DFT results

With r²SCAN on HSE06 geometries, we obtain for a lithium-on-gallium substitution paired with hydrogen at an interstitial site (Li_Ga–H_i) in beta-gallium(III) oxide (C2/m, No. 12) (charge 0, spin 1/2, on the Ga site with 4 O at a mean 1.84 Å, about C1 symmetry, nucleus: Ga with 4 O at 1.83 to 1.86 Å, 3.28 Å from the atom with the most spin) an integrated spin magnetization in the atom's Voronoi volume of -0.002 electrons.
With DFT-PBEsol, we obtain for an oxygen-on-selenium substitution paired with a vacant tungsten site (OSe–VW) in 2H-tungsten diselenide (P63/mmc, No. 194) (2H polytype, at the measured lattice, charge -1, Cs symmetry, local vibrational mode: the 2nd highest of 4, an asymmetric W-O-W stretch) (remark: the ground state's spin is unsure) a vibrational frequency in the harmonic approximation of 469 cm⁻¹.